rutile-phase TiO2 containing 2 Sc in place of Ti and 1 vacant O site per 8 formula units, lowest arrangement found, (110) film at 0% biaxial strain, space group Imm2, the ideal rutile cell's axes a ≤ b; r2SCAN+rVV10 (remark: not checked against measurements; for one orientation of the dopants); unit cell parameter a: 4.640 Å; length of lattice vector b: 4.640 Å; lattice parameter c: 3.057 Å; cell volume per formula unit: 32.84 Å3; largest deviation of α, β or γ from 90°: 3.5 deg
(Mg, Sn)-codoped AlN in the rocksalt structure (4.17% and 4.17% of cation sites, respectively), stress-free, one quasi-random Al44Mg2Sn2N48 cell; DFT-LDA (remark: not checked against measurements); a lattice parameter: 4.051 Å
Sc-doped wurtzite GaN with Sc on 8.33% of cation sites, (0001) film at +3% biaxial strain, one quasi-random Ga44Sc4N48 cell; r2SCAN+rVV10 (remark: not checked against measurements); a lattice parameter: 3.302 Å; lattice constant c: 5.092 Å
Zn-Mo codoped zincblende AlN with 6.25% and 2.08% of the cations replaced, respectively, stress-free, one quasi-random Al44Zn3MoN48 cell; r²SCAN (remark: not checked against measurements); a lattice parameter: 4.392 Å
layered hexagonal AlN doped with 8.33 cat% La, held flat, stress-free, one quasi-random Al44La4N48 cell; DFT-LDA (remark: not checked against measurements); a lattice parameter: 3.355 Å; lattice constant c: 4.272 Å
rutile TiO2, (001) film strained 50% of the way to the lattice of RuO2, space group P42/mnm, the ideal rutile cell's axes a ≤ b; DFT-LDA (remark: not checked against measurements); unit cell parameter a: 4.491 Å; length of lattice vector b: 4.491 Å; lattice parameter c: 2.946 Å; cell volume per formula unit: 29.71 Å3
polar orthorhombic (Pca21) HfO2 with Be on 3.12% of the cation sites and compensating vacancies on 1.56% of the O sites, (001) film at -2% biaxial strain, one quasi-random Hf31BeO63 cell; DFT-LDA (remark: not checked against measurements); a lattice parameter: 5.078 Å; unit-cell dimension along the b axis: 4.892 Å; lattice constant c: 5.060 Å
scandium-doped ZrO2 in the polar Pca2_1 phase, Sc on 6.25% of cation sites with compensating V_O on 1.56% of O sites, (111) film at +3% biaxial strain, one quasi-random Zr30Sc2O63 cell; GGA-PBEsol (remark: not checked against measurements; the polar phase is strongly distorted); a lattice parameter: 5.305 Å; unit-cell dimension along the b axis: 5.109 Å; lattice constant c: 5.127 Å